Calculated properties

Calculations on cubic Ba₂BiTaO₆ ([111] axis strained by +3%, remaining dimensions unchanged) with r²SCAN yield a mean electron effective mass of 0.67 electron masses.

With GGA-PBEsol, we obtain for HfGeSi₂O₈ (space group C2, #5) (remark: doubtful) a volume of 16.8 Å³ per atom.

Calculations on a sheet of LiSbSe2 (-1% biaxial strain in its plane) with GGA-PBEsol (remark: doubtful) yield a work function of 4.49 eV.

With GGA-PBEsol, we obtain for hexagonal zinc(II) selenide (remark: doubtful) a mean electronic relative permittivity of 7.246. As measured, ZnSe (zincblende, F-43m) has an electronic permittivity of 6.2 (300 K).

Calculations on Ir2GeSi (space group Pmn21) with RPBE yield a volume of 15.5 Å³ per atom.

Calculations on SrCuF₃ (space group P2/m, #10) with PET-MAD-S 1.6 (machine-learned potential) (remark: doubtful: it relaxed to a cell whose proportions differ from the given one's by over 8%; without LO-TO splitting) yield a highest zone-center phonon frequency of 571 cm⁻¹.

Calculations on Mn5Pt3Ni2 (space group P4/mmm) with PET-OMat-S (machine-learned potential) yield an elastic constant C44 of 92.91 GPa, a Poisson's ratio (Hill average) of 0.318, a longitudinal speed of sound in a polycrystal of 4.429 km/s, a transverse speed of sound in a polycrystal of 2.289 km/s and an elastic Debye temperature of 317.3 K.

Calculations on Ca₃Ag₈ (space group Im-3m, #229) with MACE-MPA-0 (machine-learned potential) yield a formation energy of -0.23 eV per atom.

With HSE06, we obtain for ordered Si₀.₅Ge₀.₅C₂N₄ (space group P-43m, #215) a theoretical band gap of 5.59 eV.

With AM05, we obtain for BaYAs (space group I4/mmm, #139) (-2% isotropic strain within the (110) plane) a density of states within about 0.2 eV of the Fermi level of 0.949 states/eV per atom, an energy relative to the unstrained cell of 10.46 meV/atom and a mean in-plane stress, positive in tension of -3.209 GPa.

Calculations on FeCo₂Pd (space group P2/m, #10) with optB86b-vdW yield a formation energy of 0.07 eV per atom.

Calculations on FePdNi₂ (space group Pmm2, #25) with PET-OMat-S (machine-learned potential) yield a volume of 12.3 Å³ per atom.

Calculations on Ge2Ga2Se5 (space group P-3m1) with WC yield a density of states within about 0.2 eV of the Fermi level of 0.187 states/eV per atom.

Calculations on tetragonal titanium dihydride (-0.5% isotropic strain within the (110) plane) with PET-OMat-S (machine-learned potential) yield an energy relative to the unstrained cell of 0.076 meV/atom and a mean in-plane stress, positive in tension of -0.336 GPa.

With HSE06@PBE, we obtain for silicon carbide (SiC) (space group Imm2, #44) (-1.5% isotropic strain within the (001) plane) a theoretical smallest direct gap of 1.550 eV. Experiment gives unstrained SiC (3C, F-43m) a smallest direct gap of 6.0 eV (298 K).

Calculations on CoFe₂ (space group Fmmm, #69) (-2% isotropic strain within the (001) plane) with MEAM (force field) yield an energy relative to the unstrained cell of 10.83 meV/atom and a mean in-plane stress, positive in tension of -7.845 GPa.

Calculations on Nb₅Al₂C₃ (space group R-3m, #166) with GGA-PBE yield a formation energy of -0.59 eV per atom.

Calculations on L10 NiCu (-1.6% isotropic strain within the (001) plane) with LDA (remark: doubtful) yield a density of states within about 0.2 eV of the Fermi level of 1.030 states/eV per atom.

With r²SCAN, we obtain for Ba2Si (space group Fm-3m) a density of 3.894 g/cm³, a mean distance to the nearest neighbour of 3.474 Å, a lattice constant a of 8.023 Å and a mean distance from the Ba site to its 4 nearest neighbours of 3.474 Å.

With PET-OMat-S (machine-learned potential), we obtain for RhNi5Cu2Al8 (space group Cmmm) a formation energy of -0.59 eV per atom.

With mBJ, we obtain for YTiAl₂O₆ (space group I-42m, #121) a largest spin moment on one atom of 0.905 μB.

With MEAM (force field), we obtain for Mn₂FeCo (space group P4/mmm, #123) a volume of 11.7 Å³ per atom.

Calculations on Sn₂GePb₅ (space group Pmm2, #25) with MACE-MPA-0 (machine-learned potential) yield a volume of 38.1 Å³ per atom.

With GGA-PBEsol, we obtain for cesium tetrachloropalladate(II) (Cs₂PdCl₄) (space group P4/mmm, #123) a lowest optical phonon at the zone centre (negative if imaginary) of 53.50 cm⁻¹.